Mo_i in amorphous SrTiO3, in the +3 charge state, mean over the most stable site of each cell
functional: DFT (r2SCAN)
remark: a learned potential made the glass
net atomic charge of Mo from Bader analysis: 1.96 e
N↑ − N↓: 3 Bohr magnetons

bare zinc-blende ZnS(110), Mo atom (bonded to 2 O and 2 Cl, and to S of the surface) of intact adsorbed MoO2Cl2, θ = 0.82 nm⁻²
functional: r²SCAN on r²SCAN+rVV10 geometries
initial-state Bader charge of Mo (no core hole): 2.43 e